Calculated properties

We ran RPBE//r²SCAN+rVV10 on the reaction O-H* + Ta(OMe)5 → O-Ta(OMe)4* + MeOH (first ligand exchange) on OH-terminated α-cristobalite SiO2(101) with 4.9 OH nm⁻² as single silanols (calculated in a cell of 1.63 square nanometers) (remark: r2SCAN+rVV10 missed its lab check on barriers) and found that its E_a (from the adsorbed state) is 0.09 eV, its barrier height measured from the separated reactants is 0.33 eV, its reverse activation barrier E_a,r with respect to the adsorbed products is 0.66 eV and its overall barrier height including desorption, max(E_j − E_i) over all states i and later states j is 0.33 eV. We ran RPBE//r²SCAN+rVV10 on the ligand transfer Cl* + HI → I* + HCl, which hands I to a top Hf atom (originally bonded to 4 O and 3 Cl) on Cl-terminated m-HfO2(-111) (9.2 Cl nm⁻²) (simulation cell with a 1.31 nm² cross-section parallel to the surface) (remark: r2SCAN+rVV10 missed its lab check on barriers; a lower path may exist; includes the strain of a crowded layer; the saddle may be that of another motion) and found that its intrinsic activation energy (relative to the adsorbed reactant) is 1.65 eV and its E_TS − E_separated reactants is 1.73 eV. We ran HSE06-D3(BJ)//r²SCAN+rVV10 on the reaction SiMe3(NHSiMe3) → SiMe3* + NHSiMe3* (dissociative adsorption) on bare Si(100), with buckled dimers (p(2×2)) (1.18 nm² cell) (remark: r2SCAN+rVV10 missed its lab check on barriers) and found that its E_a (from the adsorbed state) is 0.36 eV, its barrier height measured from the separated reactants is -0.99 eV, its ΔE‡_rev is 1.86 eV and its overall activation energy (maximum energy increase from any state to any later state) is 0.36 eV. We ran r²SCAN+rVV10 on the etch step (*Si)Si(OH)3 + H2O(g) → *SiH + Si(OH)4(g) (H2O breaking the last Si-Si back bond; once the site has reacted with 2 H2O) on H-covered Si0.5Ge0.5(100) surface (2×1, 1 H on each dimer atom) (initial-state bond distances at the Si site: 1.63, 1.64 and 1.64 Å to O, 2.35 Å to another Si, with the 2.35 Å bond breaking, surface cell of 1.22 nm²) (remark: this method missed its lab check on barriers; one random arrangement of the alloy) and found that its energy barrier from the adsorbed reactants to the transition state is 1.31 eV and its energy of the transition state with respect to the infinitely separated reactants is 0.86 eV. We ran HSE06-D3(BJ)//r²SCAN+rVV10 on the reaction Ga(CH3)3(g) → Ga(CH3)2* + CH3* (dissociative adsorption) at the two atoms of one dimer (bare As and bare As) on clean β2(2×4)-reconstructed InAs(001) (for a top dimer in a 2.96 nm² periodic cell) (remark: r2SCAN+rVV10 missed its lab check on barriers) and found that its activation barrier from the adsorbed state is 1.31 eV, its E_TS − E(separated reactants) is 0.47 eV, its backward reaction barrier is 1.99 eV and its overall activation energy, largest rise from any state to a later one is 1.31 eV. When the reaction In(CH3)2* + H* → InCH3* + CH4(g) (elimination from an adsorbed fragment; the group's CH3 leaves with the other site's H) at two bonded surface atoms (Al-H and N-In(CH3)2) on otherwise clean AlN(10-10) (calculated in a cell of 1.23 square nanometers) is calculated with r²SCAN+rVV10 (remark: not checked against measurements; a higher saddle may lie on the way; the forward barrier counts from a state in which a bond has already changed; the saddle covers only a later part of the step; the surface rearranged as it relaxed), the E_act, referenced to the start of the path is 1.40 eV. We ran r²SCAN+rVV10 on the reaction SbCl3(g) → SbCl2* + Cl* (dissociative adsorption) at the two atoms of one dimer (bare Ge and bare Ge) on otherwise H-covered Ge(001) with a (2×1) reconstruction (cell cross-section 2.56 nm² parallel to the surface) (remark: this method missed its lab check on barriers; no saddle was found; the barrier from the intact adsorbed state is unknown) and found that its ΔE‡ (from the start of the path) is 0.00 eV. We ran RPBE//r²SCAN+rVV10 on the ligand transfer F* + SiBr4 → Br* + SiFBr3, which hands Br to a top Mg atom (originally bonded to 5 F) on MgF2(110) (simulation cell with a 1.58 nm² cross-section parallel to the surface) (remark: r2SCAN+rVV10 missed its lab check on barriers) and found that its intrinsic activation energy (relative to the adsorbed reactant) is 0.80 eV, its E_TS − E_separated reactants is 1.05 eV and its reverse barrier height referenced to the adsorbed products is 0.23 eV. When the ligand transfer F* + BCl3 → Cl* + BFCl2, which hands Cl to a top Li atom (originally bonded to 5 F) on LiF(100) (simulation cell with a 1.18 nm² cross-section parallel to the surface) is calculated with HSE06-D3(BJ)//r²SCAN+rVV10 (remark: r2SCAN+rVV10 missed its lab check on barriers; a lower path may exist; the saddle may be that of another motion), the intrinsic activation energy (relative to the adsorbed reactant) is 0.52 eV, the E_TS − E_separated reactants is -0.50 eV and the reverse barrier (from the adsorbed state) is 0.49 eV. We ran rev-vdW-DF2//r²SCAN+rVV10 on the etch step (*N)2(*NH)Ge(NH2) + HCl(g) → (*N)2(*NH)GeCl + NH3(g) (HCl replacing NH2; Ge in place of the reacting Si atom) on (0001) face of beta-Si3N4 carrying 6.0 NH2 and 6.0 NH groups per square nanometer (computational cell spanning 1.50 nm² in the surface plane) (remark: r2SCAN+rVV10 missed its lab check on barriers; a higher saddle may lie on the way; a proton is already shared or passed in the adsorbed state; the saddle covers only a later part of the step) and found that its energy barrier from the adsorbed reactants to the transition state is 1.17 eV and its maximum energy increase from any state to any later state along the reaction path, counting desorption is 1.17 eV. When the etch step (*Si)3CF + HF(g) → (*Si)2CHF + *SiF (HF breaking the C-Si back bond) on F-covered 4H-SiC(000-1) with one adatom bound to each topmost C (computational cell spanning 0.98 nm² in the surface plane) is calculated with HSE06-D3(BJ)//r²SCAN+rVV10 (remark: r2SCAN+rVV10 missed its lab check on barriers; on the hexagonally stacked one of this polytype's two terraces; other bonds change too), the energy barrier from the adsorbed reactants to the transition state is 3.22 eV, the energy of the transition state with respect to the infinitely separated reactants is 3.14 eV, the ΔE‡_rev is 0.53 eV and the overall activation energy (maximum energy increase from any state to any subsequent state) is 3.22 eV. We ran r²SCAN+rVV10 on the reaction N2H4(g) + CH3* → N2H3* + CH4(g) (exchange with a surface group; the molecule's H atom bonds to the surface group's C atom, and the rest of the molecule stays on the surface) at a surface In atom on InN(0001) surface with spectator H adatoms away from the reaction site (0.75 ML H coverage, H on an adjacent In, 1.30 nm² surface cell) (remark: not checked against measurements) and found that its activation barrier from the adsorbed state is 1.34 eV, its E_TS − E(separated reactants) is -0.34 eV and its E_b,rev referenced to the adsorbed products is 0.42 eV. We ran RPBE//r²SCAN+rVV10 on the ligand transfer Cl* + Al(CH3)3 → CH3* + AlCl(CH3)2, which hands CH3 to a top Cu atom (originally bonded to 3 Cl) on CuCl(110) (simulation cell with a 1.60 nm² cross-section parallel to the surface) (remark: r2SCAN+rVV10 missed its lab check on barriers; no saddle was found; the product has a lower form; the whole slab distorted, so it may not be the real surface) and found that its intrinsic activation energy (relative to the adsorbed reactant) is -0.14 eV. When the reaction F* + H* → HF (ligand's removal by adsorbed hydrogen; following HF → F* + H*) on clean Ta(110) (cell cross-section 1.23 nm² parallel to the surface) is calculated with r²SCAN+rVV10 (remark: not checked against measurements), the forward activation energy is 2.95 eV, the E_b,rev referenced to the adsorbed products is 0.01 eV and the energetic span δE, max(E_j − E_i) with state j after state i, desorption included is 3.36 eV. When the reaction Si-CH3 + H2S → Si-SH + CH4 of one molecule with one Si-CH3 bond in organosilicate glass (SiCOH) with one methyl group to three Si (modelled as Si30C10O55H30) (at the bond with the lowest transition state found) is calculated with rev-vdW-DF2 on r²SCAN+rVV10 geometries (remark: barely checked against measurements; the glass is a bond-switching model; probably about 0.2 eV too low, to judge by coupled cluster on molecules), the activation barrier ΔE‡ referenced to the molecule's most stable precursor state at the bond is 2.37 eV. We ran HSE06-D3(BJ)//r²SCAN+rVV10 on the ligand transfer F* + Hacac → acac* + HF, which hands acac to a top In atom (originally bonded to 3 O and 3 F) on fluorinated bixbyite In2O3(111) with 3.4 F/nm² (simulation cell with a 1.78 nm² cross-section parallel to the surface) (remark: r2SCAN+rVV10 missed its lab check on barriers; a barrierless path may exist; no saddle was found; the barrier may be largely the molecule's release from another site; the ligand ends on another atom; the reagent may bind far more strongly at the surface's O) and found that its intrinsic activation energy (relative to the adsorbed reactant) is 0.53 eV. We ran RPBE//r²SCAN+rVV10 on the reaction AlMe3 → AlMe2* + Me* (dissociative adsorption) on InP(110) clean surface (cell cross-section 1.47 nm² parallel to the surface) (remark: r2SCAN+rVV10 missed its lab check on barriers) and found that its activation barrier from the adsorbed state is 0.19 eV, its E_TS − E(separated reactants) is -0.03 eV and its backward reaction barrier is 0.05 eV. When the ligand transfer F* + HBr → Br* + HF, which hands Br to a top Ga atom (originally bonded to 3 F and 2 O) on surface-fluorinated β-Ga2O3(010), 11.6 F nm⁻² (simulation cell with a 1.37 nm² cross-section parallel to the surface) is calculated with HSE06-D3(BJ)//r²SCAN+rVV10 (remark: r2SCAN+rVV10 missed its lab check on barriers; the barrier may be largely the molecule's release from another site; the surface is metastable, as it has a lower form), the activation energy from an intermediate is 0.09 eV. We ran RPBE//r²SCAN+rVV10 on the etch step (*N)(*O)2Si(OH) + H2O(g) + H2O(g) → (*N)(*O)Si(OH)2 + *OH + H2O(g) (H2O breaking the Si-O back bond, with a second H2O as the proton's relay) on amorphous Si2N2O surface with 1.7 NH2/nm², 3.4 OH/nm² and 3.4 NH/nm² (reacting Si initially has nearest neighbors O at 1.62, 1.63 and 1.63 Å and N at 1.71 Å and loses its bond to the one at 1.63 Å, 1.18 nm² cell) (remark: r2SCAN+rVV10 missed its lab check on barriers; its edge-sharing tetrahedra may be unusually reactive; one patch of a glass that a learned potential made; one site of one small amorphous model; the surface is metastable, as it has a lower form) and found that its energy barrier from the adsorbed reactants to the transition state is 1.28 eV, its energy of the transition state with respect to the infinitely separated reactants is 0.76 eV and its reverse activation barrier with respect to the adsorbed final state is 0.66 eV. We ran RPBE//r²SCAN+rVV10 on the reaction O-H* + SnMe4 → O-SnMe3* + CH4 (first ligand exchange) on hydroxylated α-Al2O3(0001) surface bearing 15.3 bridging OH per nm² (calculated in a cell of 1.37 square nanometers) (remark: r2SCAN+rVV10 missed its lab check on barriers) and found that its E_a (from the adsorbed state) is 2.51 eV, its barrier height measured from the separated reactants is 2.82 eV, its reverse activation barrier E_a,r with respect to the adsorbed products is 2.65 eV and its overall barrier height including desorption, max(E_j − E_i) over all states i and later states j is 2.82 eV.